Within DD-PBE0 on HSE06 geometries, a vanadium dopant on a Si site paired with a Cl dopant on a C site in 4H-SiC [P6_3mc, no. 186] (4H polytype, charge +2, spin 1, on the quasi-cubic site of C and the quasi-cubic site of Si, about C3v symmetry, nucleus: Cl with 3 Si at 2.29 Å and 1 V at 2.35 Å, part of the defect, 2.35 Å from the atom with the most spin) is found to have a quadrupole coupling eQVzz/h of ³⁵Cl of 5.09 MHz and a net spin on the atom (in its Voronoi cell) of 0.041 electrons.